DFT results

- aminated monoclinic HfO2(001), with 3.8 bridging NH2 and 3.8 bridging OH per nm², etch step *Hf + *OH + HI(g) → *Hf-I + H2O(g) (HI turning OH into H2O), 1.06 nm² cell: r2SCAN+rVV10 (remark: the path doesn't form the gaseous product; the surface is metastable, as it has a lower form) zero-point correction to the activation barrier (from the adsorbed state) -0.03 eV, zero-point correction to the transition-state energy (relative to the separated reactants) 0.00 eV
- α-cristobalite SiO2(101) surface with 4.9 single silanol groups/nm², reaction Mg-O-H* + SiCl4 → Mg-O-SiCl3* + HCl (next cycle's ligand exchange; following O-H* + MgCp2 → O-Mg(C5H5)* + CpH and then O-Mg(C5H5)* + H2O → O-Mg(OH)* + CpH; the grafted Mg is bonded to two O and one OH of the surface), 1.63 nm² surface cell: r2SCAN+rVV10 (remark: the starting surface has a lower form) zero-point correction to the activation barrier (from an intermediate) -0.12 eV, zero-point correction to the transition-state energy (relative to the separated reactants) -0.06 eV, zero-point correction to the adsorption energy before reaction 0.09 eV, zero-point correction to the reaction energy (from the separated reactants to the separated products) -0.06 eV
- Ge(100) 2×1 with both atoms of every dimer bearing one Br, etch step (*Ge)2GeBr2 + Br(g) → (*Ge)GeBr3 + *Ge• (Br• breaking the Ge-Ge back bond; once the site has reacted with 1 Br2), surface unit cell of 1.28 nm²: r2SCAN+rVV10 (remark: includes the strain of a crowded layer; its electronic state is in doubt; one ligand starts as a bridge to another atom; other bonds change too) zero-point correction to the activation barrier (from the adsorbed state) -0.01 eV
- (110) surface of tantalum carrying 0.8 F per nm² on the terrace, etch step *TaF4 + *F → TaF5(g) (the Ta is an adatom, and takes F from the terrace), surface unit cell of 1.23 nm²: r2SCAN+rVV10 (remark: other bonds change too) zero-point correction to the activation barrier -0.03 eV, zero-point correction to the reaction energy (to the separated products) -0.02 eV
- GaN(0001) with F at three quarters of a monolayer relative to the top Ga layer, ligand transfer F* + Si(CH3)4 → CH3* + SiF(CH3)3, which hands CH3 to a top Ga atom (originally bonded to 3 N and 3 F), surface unit cell of 1.40 nm²: r2SCAN+rVV10 (remark: the polar slab has an unscreened field) zero-point correction to the activation barrier (from the adsorbed state) -0.01 eV, zero-point correction to the transition-state energy (relative to the separated reactants) 0.01 eV, zero-point correction to the adsorption energy before reaction 0.02 eV
- bare Cu(100) surface, reaction NH3 → NH2* + H* (dissociative adsorption), surface cell area 1.01 nm²: r2SCAN+rVV10 zero-point correction to the activation barrier (from the adsorbed state) -0.21 eV, zero-point correction to the transition-state energy (relative to the separated reactants) -0.11 eV, zero-point correction to the adsorption energy before reaction 0.09 eV, zero-point correction to the reaction energy (from the separated reactants to the product) -0.11 eV
- otherwise clean AlN(10-10), reaction H* + H* → H2(g) (recombinative desorption) at two top atoms that face each other across a trough (Al-H and N-H), 1.23 nm² cell: r2SCAN+rVV10 zero-point correction to the activation barrier -0.07 eV, zero-point correction to the reaction energy (to the separated products) -0.20 eV
- bare (111)B face of GaAs reconstructed with 2×2 periodicity, reaction Si2H6(g) → SiH3* + SiH3* (dissociative adsorption) at two atoms of one trimer (bare As and bare As), surface cell area 1.66 nm²: r2SCAN+rVV10 zero-point correction to the activation barrier (from the adsorbed state) -0.03 eV, zero-point correction to the transition-state energy (relative to the separated reactants) 0.00 eV, zero-point correction to the adsorption energy before reaction 0.03 eV, zero-point correction to the reaction energy (from the separated reactants to the product) 0.04 eV